First-principles data

MoNbCSi (P3m1, trigonal) (P3m1 ordering, 57% unlike pairs) was studied in rSCAN, where its density of states within about 0.4 eV of the Fermi energy equals 0.552 states/eV per atom.

InAuMn2 (P4/mmm, tetragonal) ((110) biaxial strain, ε = +1%) was studied in PBE, where its cell length a equals 3.424 angstrom, its lattice parameter c equals 5.980 angstrom, its ρ_calc equals 9.987 g/cm^3, its ⟨dNN⟩ equals 2.781 angstrom, its d_min(In–first shell) equals 2.900 angstrom and its d_max from In to its first coordination shell equals 2.990 angstrom.

Within LAK, SnTiBa2O6 (P4/mmm, tetragonal) (keeping the Sr2TiSnO6 lattice) (remark: doubtful) is found to have an electron effective mass of 0.69 m_e.

HfNb3O8 (Pmmm) was studied in PBEsol, where its density of states within about 0.4 eV of the Fermi energy equals 0.450 states/eV per atom.